Zn8Ge7SiTe8O48 (P312, trigonal) by r2SCANh -> volume 10.6 Å³/atom
Sc3Fe7B2 (scandium iron boride) (R-3m, rhombohedral), (10-14) surface by r²SCAN -> work function 3.63 eV